Calculated properties

formula	case	functional	remark	result
amorphous SiO2 bearing 4.1 OH groups per square nanometer	Si atom (in C2H6ClSi; bonded to 2 C and Cl, and to O of the surface) of the adsorbed product of the step O-H* + SiMe3Cl → O-SiMe2Cl* + CH4, at a coverage of 0.69/nm²	r2SCAN ΔSCF on r2SCAN+rVV10 geometries	its lab check passed, but had no case like this; one small patch, and a learned potential made the glass; the surface is metastable, as it has a lower form; the product may have lower forms	core-level Si 2p3/2 binding energy (from the vacuum level of the adsorbate-free surface, calibrated to one measured line) 107.83 eV; core-level Si 2p3/2 binding-energy shift (relative to the substrate's own line) -1.03 eV; initial-state part of the Si 2p3/2 shift (relative to the substrate's own line) -0.86 eV; final-state (screening) part of the Si 2p3/2 shift (relative to the substrate's own line) -0.17 eV
amorphous InGaZnO4 (cooled at 270 K/ps)	Ga atom (neighbours O at 1.83, 1.83 and 1.88 Å; nearest metal Zn at 2.83 Å; 1.61 Å from the defect) with the most spin in its sphere at an O vacancy (charge +1; the missing O was bonded to 1 In, 1 Ga and 2 Zn; nearest metals Ga at 1.6 Å, Zn at 2.1 Å, In at 2.3 Å, Zn at 2.7 Å and Ga at 3.4 Å)	r2SCAN	not checked against measurements; a learned potential made the glass; the structure isn't a minimum in HSE06; this method's Ga and In couplings were 30 to 70% too small in two measured radicals; the isotropic part lacks core polarization; this form is never the stable one in HSE06	isotropic ⁶⁹Ga hyperfine coupling 1669 MHz; principal ⁶⁹Ga hyperfine value (smallest in size) 1601 MHz; principal ⁶⁹Ga hyperfine value (middle in size) 1603 MHz; principal ⁶⁹Ga hyperfine value (largest in size) 1802 MHz